Computed values

NaMn3V4O12 (space group C2/m)
functional: r²SCAN+U
λ_dip (reflectance): 520 nm
reflectance at the dip: 12 %

Al₄Au₂Y₃ (space group C2/m)
functional: r2SCAN
λ_dip (reflectance): 410 nm
reflectance at the dip: 44 %

BiSc₅ (space group Cmmm)
functional: r2SCAN
λ_dip (reflectance): 500 nm
reflectance at the dip: 41 %

La₃Sb₂Y (space group Immm)
functional: r²SCAN+rVV10
λ_dip (reflectance): 410 nm
reflectance at the dip: 37 %

GaLaRh₂ (space group R3̄m)
functional: r2SCAN
λ_dip (reflectance): 620 nm
reflectance at the dip: 55 %

Mn2IrSi (space group F-43m)
functional: r2SCAN
λ_dip (reflectance): 630 nm
reflectance at the dip: 46 %

CeRu2Si2 (space group I4/mmm)
functional: r2SCAN
λ_dip (reflectance): 650 nm
reflectance at the dip: 48 %

MgRu₂Zn (space group P4mm)
functional: r2SCAN
λ_dip (reflectance): 440 nm
reflectance at the dip: 60 %

P₃SiTe₄Y₈ (space group R3̄m)
functional: r²SCAN+rVV10
λ_dip (reflectance): 530 nm
reflectance at the dip: 28 %

Cu₄PdS₄ (space group I4̄2m)
functional: r2SCAN
λ_dip (reflectance): 480 nm
reflectance at the dip: 23 %

In₅La₄Sr (space group P4/mmm)
functional: r2SCAN
λ_dip (reflectance): 660 nm
reflectance at the dip: 59 %

La6PdSe5 (space group C2/m)
functional: r²SCAN+rVV10
λ_dip (reflectance): 580 nm
reflectance at the dip: 16 %

GaHfSc₂ (space group P4/mmm)
functional: r2SCAN
λ_dip (reflectance): 430 nm
reflectance at the dip: 45 %

BaInSn (space group Imm2)
functional: r2SCAN
λ_dip (reflectance): 690 nm
reflectance at the dip: 49 %

As₃Sc₈SiTe₄ (space group R3̄m)
functional: r2SCAN
λ_dip (reflectance): 480 nm
reflectance at the dip: 34 %

Al₂CrIr₂NiZr₂ (space group P4̄m2)
functional: r2SCAN
λ_dip (reflectance): 500 nm
reflectance at the dip: 45 %